Simulation summary

PdNiIn3 (space group P-3m1), (10-10) surface, 15.4 Å film by r2SCAN => calculated band-gap energy 0.0 eV
Zr₃Ru₂NiGa₃ (space group P-62m) by HSE06 => calculated band-gap energy 0.0 eV
Zr4In2N (space group I41/amd), (001) surface, 13.8 Å film by HSE06 => calculated band-gap energy 0.0 eV
Ru₅Ir (space group P-62m), (10-10) face, 4.0 Å thin film by PBEsol => calculated band-gap energy 0.0 eV
La3Co2Si2N3 (space group I4/mmm), (100) surface, 3.8 Å film by PBEsol+DMFT => calculated band-gap energy 0.0 eV
Hf₂SnN₄ (space group Cmcm) by mTASK => calculated band-gap energy 1.4 eV
Zr₄PdAg (space group P4/mmm) by HSE06 => calculated band-gap energy 0.0 eV
BaTiO₃ (space group P2₁/m), (001) face, 18.9 Å thin film by HISS => calculated band-gap energy 5.9 eV; vs expt.: bulk BaTiO3 (tetragonal, P4mm): band gap = 3.3 eV
MgCdTi₂N₄ (space group Pc) by r2SCAN => calculated band-gap energy 2.6 eV
Zr₂Ir (space group I4/mcm) by r2SCAN => calculated band-gap energy 0.0 eV; vs expt.: band gap = 0 eV (a metal, no gap)
RuRhPtAl₃ (space group Amm2) by LDA => calculated band-gap energy 0.0 eV
InGa₄As₂Sb₃ (space group R3m), (11-20) face, 4.3 Å thin film by HSE06 => calculated band-gap energy 1.8 eV
ordered Hf₀.₅Ti₀.₅B₂ (space group I-4m2), (100) face, 6.4 Å thin film by HSE03 => calculated band-gap energy 0.0 eV
CdZn2S3 (space group Cc), (010) surface, 17.6 Å film by PBEsol => calculated band-gap energy 1.8 eV
Cu₇Al₃ (space group C2/m), (100) face, 19.2 Å thin film by HISS => calculated band-gap energy 0.0 eV
stannite Ag₂ZnSnS₄ by LDA (remark: doubtful: the gap is so narrow that the bands may be crossed or inverted) => calculated band-gap energy 0.1 eV
LaPd4Sn2 (space group I4/mcm), (101) surface, 8.8 Å film by HSE06 => calculated band-gap energy 0.0 eV
Sc₄AuSe₃ (space group P2/c) by HSE06 => calculated band-gap energy 0.0 eV
CaPS₃ (space group C2/m), isolated sheet, 2-layer stack by r2SCAN+D3(BJ) => calculated band-gap energy 3.0 eV
HfNb4N5 (space group I4/m), (100) surface, 14.1 Å film by r2SCAN => calculated band-gap energy 0.0 eV
RbClF₆ (space group R-3) by HSE06 => calculated band-gap energy 4.7 eV
Ca₂Mg₆Y (space group P6/mmm) by HSE06 => calculated band-gap energy 0.0 eV
LaNiRuGe2 (space group F222) by HSE06 => calculated band-gap energy 0.0 eV
rutile-type RuO₂ by HSE06 => calculated band-gap energy 0.0 eV; vs expt.: band gap = 0 eV (rutile, metallic, no gap)